First-principles data

Mg$_2$Pd$_4$Sc$_3$ (P$\bar{3}$m1) / SevenNet-l3i5 (machine-learned potential) (remark: without LO-TO splitting) / highest-frequency Γ mode without LO–TO splitting: 230 cm⁻¹
HgPb$_2$Sn$_3$Te$_6$ (P$\bar{1}$), substitutional Sb impurity at the Pb site, site fraction 1/6 / DFT-PBEsol / near-Fermi-level density of states (DOS, window half-width ≈ 0.4 eV): 0.266 states/eV per atom
BaAg2SiSe2Te2 (Fmm2) / DFT-r2SCAN / volume: 29.3 Å³/atom
AlNbO$_5$Sr (C2/c), substitutional Sn impurity at the Al site, site fraction 1/4 / HLE17 / computed maximum bandgap in the neighbourhood of the Fermi energy: 2.595 eV / computed highest occupied to lowest unoccupied eigenvalue gap: 0.098 eV
Si$_7$Sn (P2$_1$/m), neutral Si vacancy (site 6 of 7), 32-atom simulation cell, Si-rich chemical potentials / PET-MAD-S 1.6 (machine-learned potential) / defect formation energy: 3.21 eV
AgNbRb$_2$S$_4$ (Fddd), (010) face, 16.9 Å thick layer / rev-vdW-DF2 / conduction band minimum below the vacuum level: 3.41 eV
Se$_2$Te (R$\bar{3}$m), nanosheet, 3-layer-thick film / HSE06+D3 / conduction band minimum below the vacuum level: 5.16 eV
Pd2B (Pnnm) / HSE12s / near-Fermi-level density of states (DOS, window half-width ≈ 0.4 eV): 0.206 states/eV per atom
cotunnite PbCl2 (Pnma), (001) surface, 10.0 Å film / DFT-HSE06 / ionization potential: 7.80 eV
Al$_4$CoCu (P3m1), neutral Cu-on-Al antisite (next to 6 Al, 3 Co and 3 Cu), periodic cell with 24 atoms / DFT-r2SCAN / mean outward relaxation of the nearest neighbours around the defect: -0.015 angstrom / largest atomic shift in the host crystal: 0.125 angstrom
FeKMo$_2$O$_8$ (P$\bar{3}$m1), neutral O vacancy (1-fold site), 36 atoms per supercell, pure elements as reference / DFT-r2SCAN / defect formation energy: 4.45 eV
S$_8$Si$_3$Zr (P$\bar{3}$m1) / r2SCAN+rVV10 (remark: doubtful) / directional harmonic mean hole mass ⟨1/m$_h$*⟩⁻¹: 0.412 mₑ
ZrAl2Si (I4/mmm), (100) surface, 5.7 Å film / r2SCAN+rVV10 (remark: doubtful: it includes the strain energy of another functional's geometry) / surface energy per unit area: 1.94 J m⁻²
MoNb$_4$ (I4/m), (110) face, 15.4 Å thick layer / DFT-r2SCAN / mean nearest-neighbour (NN) spacing: 2.736 angstrom / slab thickness d between the centres of the outermost atoms: 14.03 angstrom / minimum atomic pair distance r$_{min}$: 2.581 angstrom
GeIrMg (P$\bar{6}$2m), substitutional Ga impurity at the Ge site (next to 3 Ir and 6 Mg), site fraction 1/9 / SevenNet-0 (machine-learned potential) / substitution energy: -0.05 eV
CsCaBr$_3$ (caesium calcium bromide) (Cmcm), (100) face, 8.6 Å thick layer / DFT-PBEsol / ionization potential: 5.86 eV
HfPo (Fm-3m), (001) surface, 8.9 Å film / GAM / surface energy per unit area: -0.11 J m⁻²
As$_4$BiLa$_5$ (R$\bar{3}$m), (11$\bar{2}$0) face, 4.4 Å thick layer / DFT-PBEsol / surface energy per unit area: 0.95 J m⁻²
HgZnSeTe (P-4m2), Cd substituting for Zn (next to 4 Te), 1 in 8 / MACE-MPA-0 (machine-learned potential) / substitution energy: 0.10 eV
As$_4$GeSnZn$_2$ (I$\bar{4}$), (100) face, 11.5 Å thick layer / HSEsol / computed minimum direct band gap: 1.050 eV
Mg2Pt9Sn (P4/mmm) / DFT-PBEsol / near-Fermi-level density of states (DOS, window half-width ≈ 0.4 eV): 0.672 states/eV per atom
chalcopyrite BeSiN2 (I-42d) / TPSS / computed band-gap energy: 3.72 eV
AuMg$_2$Zn$_3$ (R$\bar{3}$m) / SevenNet-0 (machine-learned potential) / elastic stiffness constant C$_{44}$: 16.80 GPa / Poisson's ratio (Hill): 0.390
hexagonal delafossite CuO$_2$Y, substitutional Ru impurity at the Y site, site fraction 1/8 / DFT-r2SCAN / net μ$_{spin}$ per cell: 1 μB / largest local magnetic moment (spin contribution): 0.775 μB